Calculations on C2H5 adsorbed on Ru(0001) precovered with 5.9 Cl per nm² (1.02 nm² cell) with rev-vdW-DF2 yield a d(C_ads–Ru_surf), shortest of 2.17 Å, a r_max(C–H), adsorbate-internal bonds of 1.11 Å and a C-C bond length of the adsorbed species of 1.52 Å.

Calculations on Hf₀.₅Zr₀.₅O₂ (orthorhombic, Pca21, polar) with 3.12% of the anions replaced by Se (unstressed, a single quasi-random Hf₁₆Zr₁₆O₆₂Se₂ supercell, uniform P reversal in which polar and spacer layers trade places) with r2SCAN (remark: not checked against measurements) yield a ferroelectric switching barrier of 74.9 meV per formula unit, a ΔE(reversed − initial), same dopant site occupancy of 43.0 meV per formula unit and a ferroelectric polarization Ps along c, half of the total reversal 2P_s of 55.6 μC/cm².

Calculations on an N atom (in C6H6N; bonded to H and C, and to Si of the surface) of reacted aniline (split into C6H6N (on Si) and H (on N)) on bare (101̄0) β-Si₃N₄ (areal coverage of 0.76 per square nanometer) with HSE06 ΔSCF on r2SCAN+rVV10 geometries (remark: its lab check passed, but had no case like this; other products may be lower) yield a N 1s binding energy (referenced to the vacuum level of the adsorbate-free surface, calibrated to one measured line) of 405.11 eV and a ΔEB(N 1s) relative to the substrate line of 1.52 eV.

Calculations on the reaction NH3(g) + CH3* → NH2* + CH4(g) (exchange with a surface group; the molecule's H atom bonds to the surface group's C atom, and the rest of the molecule stays on the surface) at a surface Ga atom on otherwise clean GaN(101̄0) with one Al atom in the nearest like top site that isn't bonded to the site (neighbouring N atom carrying H, lateral cell area 1.32 nm²) with r2SCAN+rVV10 yield a transition-state interatomic distance of the H–C bond made in the reaction of 1.25 Å, a R(N-H) in the transition-state geometry, bond broken of 1.60 Å, a R(Ga-C) in the transition-state geometry, bond broken of 2.25 Å and a lower bound on the magnitude of the imaginary frequency at the transition state of 691 cm⁻¹.

Calculations on a single Co adatom at a close-packed step of Nb(110) with PBEsol (remark: the same calculation in r2SCAN+rVV10 missed its lab check on barriers; functionals disagree on its spin) yield a diffusion barrier for hops on the terrace above the step of 0.413 eV, a barrier to adatom hopping along the ascending step edge, on the lower terrace side of 0.429 eV, a descent saddle-point energy for the hop mechanism, relative to the upper-edge adsorption site of 1.258 eV, an additional step-edge barrier for hopping down, taken as descent saddle energy minus terrace saddle energy of 0.864 eV, an activation energy for step descent via the exchange mechanism, starting at the upper edge of 0.308 eV and a Schwoebel barrier for exchange at the step edge (descent saddle less terrace saddle) of -0.085 eV.

Calculations on the reaction MoCp2* → Mo(Cp)* + (Cp)* on Si-terminated hexagonal MoSi2(10-11) with harmonic transition-state theory on r2SCAN+rVV10//rev-vdW-DF2 (remark: the same calculation in rev-vdW-DF2 missed its lab check on barriers; the surface itself rearranges) yield a 200 °C forward rate constant, log10(k/s⁻¹) of 0.6, a 300 °C forward rate constant, log10(k/s⁻¹) of 2.9 and a 400 °C forward rate constant, log10(k/s⁻¹) of 4.6.

With harmonic transition-state theory on RPBE//rev-vdW-DF2, we obtain for cleavage of iodine from surface-bound AlFI, with AlF and I both staying adsorbed, on Ni₂Al₃(101̄1) terminated by aluminum a 200 °C forward rate constant, log10(k/s⁻¹) of 6.5, a 300 °C forward rate constant, log10(k/s⁻¹) of 7.5, a 400 °C forward rate constant, log10(k/s⁻¹) of 8.1 and a log10 of the site-normalized backward rate constant in s⁻¹ at unit coverages, 300 °C of 1.8.

Calculations on the reaction of HF with Ge(OH)₃–OSiH₃ (model compound for oxidized SiGe) that cleaves the Ge–O linkage in aqueous solution (6 additional explicit water molecules, 1 M etchant, associative mechanism) with r2SCAN-D4/SMD//B3LYP-D4 (remark: this method missed its lab check; the change with temperature is unreliable) yield a log10 of the pseudo-first-order Eyring rate constant per bond in s⁻¹ at 80 °C and 1 mol/L etchant of 6.9.

With PBEsol on HSE06 geometries, we obtain for the germanium-calcium pair (GeY–CaY) in C-type Y₂O₃ (charge +1, spin 1/2, on the Y site with 6 O at a mean 2.28 Å and the Y site with 6 O at a mean 2.28 Å, about C1 symmetry, nucleus: Ge with 4 O at 1.79 to 1.82 Å, part of the defect, 2.93 Å from the atom with the most spin) a CQ(⁷³Ge) of 19.1 MHz and a Voronoi spin population of the atom of -0.003 electrons.

With r2SCAN+rVV10, we obtain for free-standing monolayer 1H-MoS₂ with a 21.8°, Mo-Mo-bonded 5-7 tilt boundary and one adsorbed Pb atom (adatom at its adsorption site, supercell with 120 sheet atoms) (remark: the cell has a second, opposite boundary) an energy of the highest occupied state referenced to the atom-side vacuum level of -5.23 eV and a LUMO energy referenced to vacuum at the atom-bearing face of -5.00 eV.

With LDA, we obtain for wurtzite AlN co-doped with Be (8.33% of cation sites) and Ge (8.33% of cation sites) (cell relaxed to zero stress, single Al₄₀Be₄Ge₄N₄₈ SQS, all units switched together via the layered hexagonal phase) (remark: not checked against measurements) a ferroelectric switching barrier of 224.7 meV per formula unit, a ΔE(reversed − initial), same dopant site occupancy of 0.0 meV per formula unit and a ferroelectric polarization Ps along c, half of the total reversal 2P_s of 138.2 μC/cm².

With HSE06, we obtain for Si on C's site next to interstitial C in C [Fd-3m] (charge +1, spin 1/2, about Cs symmetry, nucleus: C with 4 C at 1.51 to 1.55 Å, 2.3 Å from the atom with the most spin, mean of 2 alike) an A(¹³C) principal value (smallest in magnitude) of 26.4 MHz, a principal ¹³C hyperfine coupling constant of intermediate magnitude of 27.1 MHz, a principal ¹³C hyperfine coupling constant of largest magnitude of 40.3 MHz and a core-polarization contribution to the ¹³C isotropic hyperfine coupling constant of -3.87 MHz.